Simulation summary

HSE12s gives a neutral Nb monovacancy (VNb) in SnMoNb$_{6}$ (Pm$\bar{3}$) (32-atom supercell) a near-Fermi-level density of states (DOS, window half-width ≈ 0.4 eV) of 0.676 states/eV per atom.

DFT (PBEsol) predicts that the (110) face of Cu$_{2}$YLa (Fm$\bar{3}$m) (slab thickness = 5.0 Å) has a near-Fermi-level density of states (DOS, window half-width ≈ 0.2 eV) of 1.349 states/eV per atom.

hybrid DFT (HSE06) predicts that a neutral Ru interstitial in Y2RuIn3 (P63/mmc) (36-atom cell, from the pure elements) (remark: doubtful: it includes the strain energy of another functional's geometry) has a formation energy of 1.9 eV.

optB88-vdW gives the (10$\bar{1}$0) face of Pb$_{3}$Se$_{2}$Te (P$\bar{3}$m1) (slab thickness = 11.4 Å) an ionization potential (IP) of 5.0 eV.

DFT (r2SCAN) predicts that the (101) face of Ni$_{3}$Pt$_{5}$Fe$_{2}$ (P4/mmm) (slab thickness = 10.6 Å) has a surface energy σ of 2.1 J/m².

DFT (PBEsol) gives Co (Fm$\bar{3}$m) a magnetic moment per atom of 1.6 μ_B/atom. When it is measured, the saturation moment per atom is 1.7 μB (close-packed cubic).

Stillinger-Weber (force field) predicts that the (010) surface of CdZn2Se3 (Cc) (18.4 Å film) has a surface energy σ of 0.9 J/m².

vdW-DF-cx gives a 2D form of ZrSe$_{2}$ (R$\bar{3}$m) (2L) a hole effective mass m$_{h}$* harmonically averaged over directions of 0.173 m_e.

hybrid DFT (HSE06) predicts that the (101) face of Al$_{5}$Ni$_{2}$TaTi$_{2}$ (P4/mbm) (slab thickness = 5.3 Å) (remark: doubtful: it includes the strain energy of another functional's geometry) has a surface energy σ of 2.1 J/m².

hybrid DFT (HSE06) predicts that the (110) surface of AuIn6Bi2 (P2/m) (7.6 Å film) has a near-Fermi-level density of states (DOS, window half-width ≈ 0.2 eV) of 0.248 states/eV per atom.

DFT (r2SCAN) predicts that the (110) face of ZnCuLaMg (F$\bar{4}$3m) (slab thickness = 7.3 Å) has a calculated band gap of 0.0 eV.

hybrid DFT (HSE06) predicts that a Ge dopant on an Al site (GeAl) in AlAu (P$\bar{6}$m2) (1 of 12 replaced) has a ΔE$_{sub}$ of 1.1 eV.